Calculated properties

regular Si-Si bond with added O near the interface of SiO₂ on Si(001), at a depth of 0.2 Å in amorphous SiO₂ from interface 2
functional: DFT-HSE06
remark: one site in one model; one charge is only metastable; this method missed its lab check
thermodynamic transition level ε(0/-2) relative to the Si valence band maximum: 2.72 eV

amorphous In-Ga-Zn oxide (In:Ga:Zn = 1:4:1), H atom (neighbours In at 1.83 Å (which has 5 O); nearest O at 2.69 and 2.75 Å) at an O vacancy holding one H (charge 0; as H on metal; the missing O was bonded to 1 In, 1 Ga and 1 Zn; nearest metals Zn at 2.3 Å, Ga at 2.4 Å, In at 2.6 Å, Ga at 2.9 Å and Zn at 3.1 Å)
functional: HSE06 on r2SCAN geometries
remark: a learned potential made the glass; this form is never the stable one in HSE06
s-orbital spin population in the atom's PAW sphere: 0.003 electrons

Pca2₁ ZrO₂ with Sr on 6.25% and Mo on 6.25% of the cation sites, stress-free, single Zr₂₈Sr₂Mo₂O₆₄ special quasirandom structure, collective polarization reversal through the nonpolar tetragonal intermediate
functional: HSE06 on r2SCAN+rVV10 geometries
remark: not checked against measurements; the path passes a structure below both polar states; probably an upper bound
switching barrier Eb: 2.4 meV per formula unit

Σ = 5 (310) symmetric tilt boundary about [001] in fcc copper decorated with substitutional phosphorus, P at one atom per 0.20 nm² of GB, loading along the GB normal at 0 K, no Poisson relaxation, 40-site bicrystal cell, narrowest dimension 3.6 Å, GB separation 12 Å, strain from clean bicrystal length L0, σ > 0 in tension
functional: DFT-r2SCAN
normal stress at 12% elongation: 9.6 GPa
normal stress at 18% elongation: 9.5 GPa

silicon-rich amorphous SiN:H containing 13 at.% hydrogen (modeled as Si₅₂N₅₆H₁₆), reaction Si-Si + HCl → Si-Cl + H-Si of one molecule with one Si-Si bond, one 2.43 Å Si–Si bond picked for a low transition state, attacked Si bonded to 3 N and 1 Si, leaving Si bonded to 1 H, 2 N and 1 Si at 106°, 110° and 117° to the bond
functional: PBE0-D3(BJ) on r2SCAN+rVV10 geometries
remark: not checked against measurements; the glass is a bond-switching model
encounter complex energy relative to the infinitely separated molecule and glass: -0.50 eV

Cl_O in amorphous In-Ga-Zn-O (In:Ga:Zn = 4:1:1), original local environment of the O site: 1 Ga at 2.00 Å, 1 Zn at 2.07 Å, 2 In at 2.27 and 2.30 Å
functional: HISS
remark: a learned potential made the glass; not checked against measurements; one site in one model
ΔE for filling V_O with ½Cl₂ (q = +2 → +1, EF = E_CBM, negative if favorable): -1.93 eV

clean Al(111) surface, C atom (in C3H9Pt; bonded to 3 H and Pt; C-Pt 2.13 Å; one of 2 alike) of reacted Pt(MeCp)Me3 (split into C3H9Pt (on Al) and C6H7 (on Al)), surface coverage 0.91 nm⁻²
functional: PBEsol ΔSCF on r2SCAN+rVV10 geometries
remark: not checked against measurements; other products may be lower
C 1s XPS chemical shift vs. C bonded to 3 H and Pt in gas-phase (MeCp)PtMe3 (adsorbate-free surface work function added): -1.72 eV

zinc-blende GaAs (F-43m), Te on As's site next to a vacancy of Ga, charge 0, spin 1, about C3v symmetry, nucleus: As with 4 Ga at 2.45 to 2.47 Å, 4.11 Å from the atom with the most spin, mean of 3 alike
functional: DFT-HSE06
remark: the ground state is unsure; probably depends on the cell's size; the isotropic part lacks core polarization; in a test radical the isotropic part was over 25% off the all-electron value
A_iso(⁷⁵As): 4.08 MHz
⁷⁵As anisotropic hyperfine constant b (A∥ = a + 2b): 6.21 MHz

gallium dangling bond back-bonded to three N atoms with an Cl atom added, near the interface of SiO₂ on the polar faces of GaN, interface 1 (SiO₂ on Ga-polar GaN(0001)), 0.6 Å into the GaN
functional: DFT-HSE06
remark: one site in one model; the passivant doesn't stay bonded at the defect; the defect moves or rebonds away from this site
net spin polarization N↑ − N↓ in charge state -1: 1 Bohr magnetons
shortest interatomic distance from the Cl atom to a bonded neighbour, Ga, charge state -1: 2.258 Å
IAO-based partial atomic charge on Cl at total charge -1: -0.17 e
maximum on-site spin moment from Hirshfeld partitioning, on Ga, charge state -1: 0.51 Bohr magnetons

RuAl (ruthenium monoaluminide) (Pm3̄m, cubic), freestanding 4.01 nm (110) film, conduction along [001] at 300 K, 19 atomic planes thick
functional: PBEsol on rescaled r2SCAN geometries
remark: not checked against measurements; a slightly lower magnetic state may exist
width-normalised ballistic conductance for a chemical potential shift of -0.2 eV: 65.2 G₀/nm
width-normalised ballistic conductance for a chemical potential shift of -0.1 eV: 65.6 G₀/nm
width-normalised ballistic conductance for a chemical potential shift of +0.1 eV: 58.5 G₀/nm
width-normalised ballistic conductance for a chemical potential shift of +0.2 eV: 52.1 G₀/nm

amorphous indium gallium zinc oxide with an atomic ratio of In:Ga:Zn = 2:3:1, Ga atom (bonded to 4 O; 3.54 Å from the defect) at an O vacancy (charge +2; the missing O was bonded to 2 Ga and 1 Zn; nearest metals Ga at 2.0 Å, Zn at 2.1 Å, Zn at 2.7 Å, Ga at 3.2 Å and Ga at 3.2 Å)
functional: LAK on r2SCAN geometries
remark: such values missed their lab check; a learned potential made the glass; includes a lasting rearrangement of the glass
C_Q(⁷¹Ga): 19.3 MHz

In on Hf's site near the interface of amorphous HfO2 on amorphous InGaZnO4, 1.5 Å into the amorphous HfO2 from interface 1, at a site bonded to 6 O
functional: DFT-r2SCAN
remark: one site in one model; shallow levels aren't counted; includes a wider rearrangement of the stack
stable charge state at the a-InGaZnO₄ VBM: 1 e
stable charge state at the CBM of amorphous InGaZnO₄: -1 e

β-Si3N4 (P63/m), O on N's site next to a vacancy of N, on the N site with 3 Si neighbours at a mean 1.73 Å and the N site with 3 Si neighbours at a mean 1.74 Å, net spin 0 μB at charge +2 and 1 μB at charge +1, in a metastable form at charge +1
functional: DFT-r2SCAN
remark: one charge is never the lowest (negative U); the pair isn't bound at some charges; such values missed their lab check
full width at half maximum of the emission band at 0 K for electron capture at charge +2: 0.54 eV
emission FWHM at 0 K for hole capture in charge state +1: 0.55 eV

cubic diamond (carbon), Hg_C, q = +1, S = 3/2, approximately Td symmetry
functional: DD-PBE0 on HSE06 geometries
summed spin population Σρ(C): 2.62 electrons
summed spin population Σρ(Hg): 0.38 electrons

amorphous In-Ga-Zn oxide (In:Ga:Zn = 5:1:3), Ga atom (bonded to 4 O; to 5 O without the defect; 3.18 Å from the defect) at interstitial H (charge -1; as a hydroxyl; nearest metals Zn at 2.4 Å, Zn at 2.5 Å, In at 2.7 Å, In at 3.0 Å and Zn at 3.1 Å)
functional: DFT-r2SCAN
remark: not checked against measurements; a learned potential made the glass; it may ionize in a larger cell; metals trap two of the electrons, and in HSE06 such forms are almost never as stable as charge +1; without the cell's charged background, about 0.2 eV higher per unit of positive charge; with the core hole its sign may differ
initial-state Ga 1s core-level binding energy shift relative to the Ga average in the defect-free film: -0.27 eV
initial-state ΔBE(Ga 1s) vs. the same atom without the defect: -0.01 eV

cubic BN (F-43m) with C on 6.25% of the B sites (5.3×10²¹ cm⁻³), periodic array of neutral dopants, at the undoped r2SCAN lattice, site symmetry 3m, no spin-orbit coupling
functional: LAK on r2SCAN geometries
remark: not checked against measurements; the valence band edge is ill-defined
theoretical majority-channel C p gap-level centroid, E − E_VBM: 3.55 eV
theoretical majority-spin C p in-gap band minimum relative to the VBM: 3.14 eV
theoretical top of the spin-majority C p states within the gap relative to the valence band maximum: 3.75 eV
majority-spin C p gap-state occupancy: 100 %
C projection of the majority-spin C p-like in-gap band: 46 %

wurtzite AlN (P63mc), Ca on Al's site next to Li on Al's site, charge -2, spin 1/2, about Cs symmetry, nucleus: Al with 4 N at 1.86 to 1.90 Å, 4.5 Å from the atom with the most spin, mean of 2 alike
functional: r2SCAN on HSE06 geometries
²⁷Al nuclear quadrupole coupling constant (NQCC): 2.93 MHz
local spin population from Voronoi analysis: 0.003 electrons

protolytic elimination of CH₄ from Pt(CH₃)(NH₂)(CO)₂ + NH₃ to form Pt(NH₂)₂(CO)₂ in the gas phase
functional: ωB97M-V//ωB97X-D3(BJ)
ratio of the Eckart tunneling-corrected to the uncorrected rate constant for the highest TS at 100 °C: 6.5
ratio of the Eckart tunneling-corrected to the uncorrected rate constant for the highest TS at 200 °C: 2.7
ratio of the Eckart tunneling-corrected to the uncorrected rate constant for the highest TS at 300 °C: 1.9
ratio of the Eckart tunneling-corrected to the uncorrected rate constant for the highest TS at 400 °C: 1.6

gaseous Si(NMe2)3, name: tris(dimethylamido)silicon
functional: binary-encounter-Bethe (BEB) theory on G0W0 levels//ωB97X-D3(BJ)
remark: not checked against measurements
E(σ_max) for electron-impact ionization: 71 eV

SiC (carborundum) (P6₃mc, hexagonal), Cu substituting for Si at the C-core vacancy-type Frank partial dislocation, 4H polytype, b = 1/4[0001], ξ along ⟨11-20⟩, faulted (0001) plane, lowest-energy core among those searched, 12.3 Å line length per defect
functional: dielectric-dependent r2SCAN hybrid on r2SCAN geometries
remark: the same calculation in r2SCAN missed its lab check in Si; the clean core has a lower form, which was corrected for; the core shifts or is rebuilt, so it depends on the defects' spacing
Eb to the dislocation (q = -1, Eb > 0 attractive): 2.97 eV

bare β-Ga2O3(010), ordered monolayer of the carboxylic acid C9H18O2 (R-COOH → RCOO* + H*, R = octyl, H* on a surface anion), 1.46 molecules per nm², 1 per cell
functional: r2SCAN+rVV10 on rev-vdW-DF2 geometries
remark: not checked against measurements; the uncoated surface has a lower, rebuilt form
grafting energy per molecule from the vapour onto the ungrafted surface (favourable when negative): -4.27 eV

amorphous SiO_x network with stoichiometry x = 1.75 (represented by Si₄₀O₇₀), reaction Si-Si + HCl → Si-Cl + H-Si of one molecule with one Si-Si bond, for a typical Si–Si bond of 2.29 Å, with 3 O and 1 Si neighbors on the attacked atom and 3 O and 1 Si on the leaving atom, whose other bonds make angles of 108°, 109° and 111° with this bond
functional: rev-vdW-DF2 on r2SCAN+rVV10 geometries
remark: not checked against measurements; the glass is a bond-switching model
encounter complex energy relative to the infinitely separated molecule and glass: -0.41 eV

bare (100) face of TiN, C atom (in C2H6N; bonded to 3 H and N; one of 2 alike) of the adsorbed product of the step Zr(NMe2)4 → Zr(NMe2)3* + NMe2*, surface coverage 0.86 nm⁻²
functional: r2SCAN ΔSCF on r2SCAN+rVV10 geometries
remark: not checked against measurements; the program warned about the relaxation's electronic state; the product may have lower forms; the hole is probably overscreened in this small cell
core-level C 1s binding-energy shift (relative to C bonded to 3 H and N in gaseous Zr(NMe2)4, a mean over 8 such atoms, after adding the adsorbate-free surface's work function): -2.01 eV
final-state (screening) part of the C 1s shift (relative to C bonded to 3 H and N in gaseous Zr(NMe2)4, a mean over 8 such atoms, after adding the adsorbate-free surface's work function): -1.93 eV

ZnO (P63mc) with Bi on 6.25% of the Zn sites (2.6×10²¹ cm⁻³), periodic array of neutral dopants, at the undoped r2SCAN lattice, no spin-orbit coupling
functional: DFT-r2SCAN
remark: not checked against measurements
energy of the lowest VBM-derived level in the doped crystal relative to the undoped VBM: -0.573 eV
spectral weight of the lowest sublevel of the split valence band edge: 10 %
energy shift upon doping of the second-lowest component of the split valence band maximum: 0.051 eV
SW of the 2nd-lowest VBM sublevel: 76 %

cleavage of the In–P bond by aqueous OH⁻ in the In(OH)₂(H₂O)-PH₂ cluster model of InP, with 2 extra water molecules treated explicitly, 1 mol L⁻¹ etchant, via hydrolysis
functional: LC-ωPBE-D3(BJ)/SMD//B3LYP-D4
remark: this method missed its lab check; includes the metal's uptake of water; the metal may hold too few waters
ΔG of the reactant complex vs. separated reactants (25 °C): -42.1 kJ mol⁻¹
Gibbs energy of the first transition state relative to the separated reactants, In-P breaks, 25 °C: 67.5 kJ mol⁻¹
G(INT) − G(separated reactants), bond broken, no new non-aqua group on the metal, 25 °C: 53.0 kJ mol⁻¹
ΔG of TS2 vs. separated reactants (H transfer, 25 °C): 57.1 kJ mol⁻¹
ΔGPC relative to isolated reactants (T = 25 °C): -12.3 kJ mol⁻¹

aqueous-phase hydrolysis of the Si-C linkage by H₃O⁺ in the Si(OH)₃-CH₃ cluster representing a low-κ organosilicate dielectric, with 2 extra water molecules treated explicitly, 1 mol L⁻¹ etchant, via a dissociative pathway
functional: ωB97M-V/SMD//B3LYP-D4
remark: this method missed its lab check; probably too high, as the hydronium must stay beside the bond
ΔG of the reactant complex vs. separated reactants (25 °C): 23.5 kJ mol⁻¹
Gibbs energy of the first transition state relative to the separated reactants (Si-C breaks and H transfer, 25 °C): 164.0 kJ/mol
Gibbs energy of the first intermediate relative to the separated reactants (with the bond broken and nothing in its place, 25 °C): 124.8 kJ/mol
ΔG(separated reactants → intermediate 2) at 25 °C (bond cleavage with no replacement): 137.3 kJ mol⁻¹
free-energy change from the separated reactants to the third transition state at 25 °C (formation of the Si-O bond and transfer of 2 H): 145.6 kJ mol⁻¹
ΔGPC relative to isolated reactants (T = 25 °C): -54.3 kJ mol⁻¹

abstraction reaction RuH₂(PF₃)₄ + CH₃ → RuH(PF₃)₄ + CH₄ in the gas phase
functional: PBE0-D3(BJ)//ωB97X-D3(BJ)
remark: the same calculation in ωB97M-V missed its lab check on activation energies
activation enthalpy ΔH‡ at 298 K for the doublet pathway from isolated reactants: -7.0 kJ mol⁻¹

C diffusion along the coincidence interface of Rh(111) with two sheets of graphene, lattice-matched at 13:16 surface cells with a 13.9° twist, mismatch strain of -1.6% and -1.6% taken up by graphene
functional: r2SCAN+rVV10
remark: the same calculation in r2SCAN missed its lab check; an idealized interface
barrier to interstitial diffusion of C along [1̄01]: 0.81 eV
barrier to interstitial diffusion of C along [12̄1]: 0.81 eV

hydroxylated bixbyite Y2O3(111), with 3.1 bridging OH per nm², etch step *Y + *OH + HF(g) + H2O(g) → *Y-F + H2O(g) + H2O(g) (HF turning OH into H2O, with H2O as the proton's relay), 1.94 nm² cell
functional: transition-state theory on RPBE//r2SCAN+rVV10
remark: not checked against measurements; a lower path may exist
log10 k (k in s⁻¹) at 25 °C, starting from the adsorbed state: 3.3
log10 k (k in s⁻¹) at 250 °C, starting from the adsorbed state: 7.3
log10 k (k in s⁻¹) at 600 °C, starting from the adsorbed state: 9.4

Ti(CH₃)Cl₃_ads + H_ads → TiCl₃_ads + CH₄_ads on mixed Si/Ti-terminated C54-TiSi₂(131) (a < b < c)
functional: harmonic transition-state theory on rev-vdW-DF2
remark: this method missed its lab check on barriers
log10 of the forward rate constant in s⁻¹ at 200 °C, per site at unit coverages: 4.8
log10 of the forward rate constant in s⁻¹ at 300 °C, per site at unit coverages: 6.3
log10 of the forward rate constant in s⁻¹ at 400 °C, per site at unit coverages: 7.4
log10 of the reverse rate coefficient in s⁻¹ per surface site at 300 °C, for unit coverages of the reacting species: -5.1

rock-salt lead monosulfide, Hf_Pb
functional: DD-RSH-CAM
shortest Hf–S bond length, q = +2: 2.57 Å
displacement of Hf from the lattice site in charge state +2: 0.00 Å

Co₂PdTa₄Se₁₂ (C2/m, monoclinic), at the r2SCAN equilibrium geometry, lattice constants ordered b < a < c
functional: DFT-r2SCAN
remark: without dispersion, so weakly bound layers or chains may lie too far apart; its Fermi surface is small, so slight doping could change this greatly
ρ·λ (constant-MFP model, with ρ taken as 3/Tr σ): 170 ×10⁻¹⁶ Ω m²